{"compound": "bare Ru(0001) slab", "system": "surface Ru atom (bonded to 9 Ru, and to O of the adsorbate; level with the adsorbate-free surface's top heavy atom; one of 2 alike) beside intact adsorbed SO2, coverage 0.99 per nm²", "method": "RPBE ΔSCF on r2SCAN+rVV10 geometries", "Fermi-referenced Ru 3d5/2 XPS binding energy calibrated to a single measured peak [eV]": 279.87, "Ru 3d5/2 core-level shift with respect to the substrate line [eV]": -0.13}
{"compound": "bare RuAl(110)", "system": "surface Ru atom (bonded to H, 6 Al and 4 Ru, and to 2 C of the adsorbate; 0.2 Å above the adsorbate-free surface's top heavy atom) beside reacted ZnEt2 (split into C2H5Zn (on Ru) and C2H5 (on Ru)), coverage 1.00 per nm²", "method": "RPBE ΔSCF on r2SCAN+rVV10 geometries", "remark": "its lab check passed, but had no case like this; its calibration, in a metal, may not carry over; other products may be lower", "Fermi-referenced Ru 3d5/2 XPS binding energy calibrated to a single measured peak [eV]": 279.16}